Formula	System	Method	Remark	Result
SiO2(101)-supported Sn_4 (α-cristobalite phase, 2.4 –OSiMe3 and 2.4 –OH per nm² of surface)	most stable structure that is 3D or stands on the surface	r²SCAN+rVV10	may include a change of the surface itself	shortest intracluster Sn–Sn distance 2.80 Å; minimum distance to surface H atoms 2.93 Å; Bader charge transfer from the cluster to the support (positive when the cluster loses electrons) 0.12 e; cluster net spin magnetic moment from Hirshfeld analysis 0.0 μ_B; E_adh (vs. isolated cluster at its as-adsorbed geometry, positive if bound) 0.54 eV
Sn_3/GaAs(110) (clean surface)	most stable structure that is 3D or stands on the surface	r²SCAN+rVV10	-	shortest intracluster Sn–Sn distance 2.83 Å; minimum distance to surface Ga atoms 2.79 Å; Bader charge transfer from the cluster to the support (positive when the cluster loses electrons) 0.37 e; cluster net spin magnetic moment from Hirshfeld analysis 0.1 μ_B; E_adh (vs. isolated cluster at its as-adsorbed geometry, positive if bound) 2.38 eV
a 4-atom Sn cluster on θ-TaN(0001), with a full layer of NH in the places of the next N	lowest heaped or upright form	GGA-PBEsol	an idealized termination	shortest intracluster Sn–Sn distance 2.79 Å; minimum distance to surface N atoms 2.32 Å; Bader charge transfer from the cluster to the support (positive when the cluster loses electrons) 0.13 e; cluster net spin magnetic moment from Hirshfeld analysis 0.0 μ_B; E_adh (vs. isolated cluster at its as-adsorbed geometry, positive if bound) 0.78 eV
Sn_n cluster (n = 3) on a 4H-SiC(0001) slab with all top Si atoms singly H-terminated	most stable structure that is 3D or stands on the surface	r²SCAN+rVV10	-	shortest intracluster Sn–Sn distance 2.82 Å; minimum distance to surface H atoms 3.16 Å; Bader charge transfer from the cluster to the support (positive when the cluster loses electrons) 0.04 e; cluster net spin magnetic moment from Hirshfeld analysis 1.9 μ_B; E_adh (vs. isolated cluster at its as-adsorbed geometry, positive if bound) 0.30 eV